Simulation summary

r2SCAN+rVV10 predicts that the etch step *In + *PH2 + HF(g) → *In-F + PH3(g) (HF turning PH2 into PH3; once the site has reacted with 2 HF) on (110) face of InP with no preadsorbed species (1.47 nm² cell) (remark: the saddle covers only a later part of the step) has a In-F distance at the transition state (a bond that the reaction forms) of 2.50 Å, a P-H distance at the transition state (a bond that the reaction forms) of 2.27 Å, a scissile F–H bond length in the transition structure of 0.95 Å, a P···In distance in the TS, shorter of the two bonds that break of 2.60 Å and a transition-state P-In bond length, longer of the two bonds broken of 3.20 Å.

ωB97M-V//ωB97X-D3(BJ) gives the exit-channel complex of the gas-phase protolysis MoF6 + CH3C(O)OH ⟶ Mo(CH3C(O)O)F5 + HF (singlet) (remark: not checked against measurements) a H_rel (298 K, separated reactants as zero) of 1.5 kJ/mol.

HSE06 on r2SCAN geometries gives the F-43m AlAs host with tellurium incorporated at 3.12% of the arsenic lattice positions (6.8×10²⁰ cm⁻³) (periodic array of neutral dopants, at the undoped r2SCAN lattice, no spin-orbit coupling) (remark: this method missed its lab check) a Drude effective mass of the dopant-free host with as many conduction electrons, modelled with rigid bands of 0.398 m₀ and a bare plasma frequency ωp of the pristine host under rigid-band n-type doping to the same carrier density of 1.54 eV.

TASK on r2SCAN+rVV10 geometries gives a ferroelectric o-phase (Pca21) HfO2 (001) layer between two grounded W (110) contacts (8 cation planes thick, bcc W strained to fit the film, abrupt single-domain model, polarization counted from cubic fluorite, with 1 O removed for each outermost cation at its top interface, polarized away from the top interface) (remark: not checked against measurements) an out-of-plane electric field E_film (negative if opposed to the polarization P) of 4.1 MV/cm.

rev-vdW-DF2 predicts that CH3 adsorbed on (110)-oriented, Al/Co-terminated CoAl after prior adsorption of 3.3 PF3 per nm² (0.91 nm² cell) has a net adsorbate charge (Bader partitioning of the electron density) of -0.54 e, a work-function difference between the surface with and without the adsorbate of -0.23 eV and a highest adsorbate normal-mode frequency (harmonic approximation) of 2912 1/cm.

B2GP-PLYP-D3(BJ)//ωB97X-D3(BJ) predicts that the gas-phase dissociative electron attachment e⁻ + Hf(OMe)4(OMe2) → Hf(OMe)3(OMe2) + OCH3⁻ (remark: not checked against measurements) has a thermochemical reaction threshold ΔE(0 K) of 3.72 eV.

rev-vdW-DF2 predicts that the surface reaction SiH3CH3_ad → SiH2CH3_ad + H_ad on Si-terminated MoSi2(112) (tetragonal phase) in the presence of 12.1 coadsorbed O per nm² (1.24 nm² cell) (remark: this method missed its lab check on clean surfaces' barriers; the layer has a lower arrangement that the search missed; the surface itself rearranges; may include a further rebuilding of the surface) has a transition-state energy relative to the gas-phase reactant of 0.78 eV.

r2SCAN+rVV10 gives o-HfO2 (Pca2_1) anion-codoped with N (3.12% of the anion sites) and H (3.12% of the anion sites) (stress-free, Hf32O60N2H2 cell, uniform polarization reversal with oxygen crossing the cation planes, through Pbcm) a transition-state volume per cation of 32.52 Å3 and a theoretical Eg (at the transition state) of 4.3 eV.

G0W0@ωB97X-D3(BJ)//ωB97X-D3(BJ) predicts that gaseous Pt(CO)3(PMe3) (name: tricarbonyl(trimethylphosphine)platinum) (remark: not checked against measurements) has a binding energy of occupied level 7, counted from the highest, with levels of like energy grouped of 14.6 eV, a binding energy of occupied level 8, counted from the highest, with levels of like energy grouped of 15.3 eV, a binding energy of occupied level 9, counted from the highest, with levels of like energy grouped of 15.4 eV, a binding energy of occupied level 10, counted from the highest, with levels of like energy grouped of 15.7 eV, a binding energy of occupied level 11, counted from the highest, with levels of like energy grouped of 16.3 eV and a binding energy of occupied level 12, counted from the highest, with levels of like energy grouped of 18.4 eV.

r2SCAN on r2SCAN+rVV10 geometries gives a C atom (in C2H6Al; bonded to 3 H and Al, and to Ir of the surface) of the adsorbed product of the step AlHMe2 → AlMe2* + H* on bare Ir(111) surface (coverage 0.98 per nm²) (remark: the product may have lower forms) an atoms-in-molecules (AIM) charge on C in the ground state of -0.42 e, a Bader charge on core-ionised C, counting the hole's positive charge of -1.21 e and a change in adsorbate Bader electron population from the ground state to the core-hole state (overestimates electron transfer) of 0.67.

harmonic transition-state theory on rev-vdW-DF2 gives the surface reaction Al(C2H5)3Cl* + RuCl(CO)3* ⟶ Al(C2H5)2Cl* + Ru(C2H5)Cl(CO)3* on the Al/Ru-terminated RuAl(110) slab (remark: this method missed its lab check on barriers; a bond is so stretched that an adsorbate may be little more than its pieces; a lower path, on which other bonds change too, may exist; the barrier may be far too high, as the path may not begin at the reactant's lowest pose; only an estimate, as no saddle converged) a log10 of the forward reaction rate per site in s⁻¹ at unit coverages and 200 °C of -9.6, a log10 of the forward reaction rate per site in s⁻¹ at unit coverages and 300 °C of -5.8 and a log10 of the forward reaction rate per site in s⁻¹ at unit coverages and 400 °C of -3.1.

PBEsol ΔSCF on r2SCAN+rVV10 geometries predicts that a C atom (in C3H6O; bonded to 3 H and C; one of 2 alike) of reacted acetone (turned into C4H9O (with CH3 from the slab, on Si)) on amorphous SiO2 (OSiMe3: 2.1 nm⁻², OH: 2.1 nm⁻²) (coverage 0.69 per nm²) (remark: its lab check passed, but had no case like this; one small patch, and a learned potential made the glass; the surface is metastable, as it has a lower form; other products may be lower) has a C 1s BE (vs. E_vac of the adsorbate-free surface, one-point calibration to experiment) of 289.38 eV.

HSE06 on r2SCAN geometries gives InP (F-43m) with N on 3.12% of the P sites (6.1×10²⁰ cm⁻³) (periodic array of neutral dopants, at the undoped r2SCAN+rVV10 lattice, no spin-orbit coupling) (remark: this method missed its lab check) a theoretical energy gap change due to doping, between the band edges of host character of -0.355 eV.

LDA on PBEsol geometries gives chemical (antisite) disorder in dicobalt silicide [Pnma] (long-range order parameter 0.91, where 1 is ordered and 0 random, begun with parallel moments) (remark: any ferromagnetism of this host is weak, and may not be real) a mean absolute local magnetic moment of 0.21 μ_B and a maximum magnitude of the on-site magnetic moment of 1.63 μ_B.

DD-PBE0 on HSE06 geometries gives the Ti-Al pair (TiMg–AlMg) in rocksalt magnesium monoxide (charge 0, spin 3/2, about C2v symmetry, nucleus: Ti with 6 O at 2.23 to 2.24 Å, part of the defect and with the most spin) (remark: transition-metal guests' couplings missed their lab check; much of the isotropic part may be the PAW potential's error; the orbital term is left out, and may be large) a ⁴⁷Ti isotropic hyperfine coupling constant of 29.9 MHz.

r2SCAN gives C substituting for As at the B core of a 30° Shockley partial in boron monoarsenide [F-43m] (Burgers vector 1/6⟨112⟩, line along ⟨110⟩, glide plane (111), core structure: glide set, with its core atoms paired along the line, one defect per 13.5 Å of line) (remark: this method missed its lab check in Si; includes the potential of a charged line, which depends on the cell) an Eb to the dislocation (Eb > 0 attractive), EF − E_VBM = 0.11 eV of 0.40 eV and an Eb to the dislocation (Eb > 0 attractive), EF − E_VBM = 0.7 eV of 0.40 eV.